First-principles data

Q: What does a collision-limit estimate on ωB97M(2)//PBE0-D3(BJ) give for the gas-phase reaction SnMe3(NEtMe) → SnMe2(NEtMe) + Me (remark: not checked against measurements)?
A: The log10 of an upper bound on the high-pressure rate constant in s⁻¹ (200 °C) is -12.8, the log10 of an upper bound on the high-pressure rate constant in s⁻¹ (300 °C) is -7.3 and the log10 of an upper bound on the high-pressure rate constant in s⁻¹ (400 °C) is -3.5.

Q: What does ωB97X-D3(BJ) give for the transition state of the gas-phase abstraction Mo(PhEt)2 + H → Mo(cyclo[C(CHCH3)CHCHCHCHCH])(PhEt) + H2 (doublet path; PhEt: ethylbenzene)?
A: The magnitude of the imaginary frequency is 1314 cm-1, the total Hirshfeld charge on the first reactant's atoms is 0.04 e and the net spin population on the first reactant's atoms is 0.59.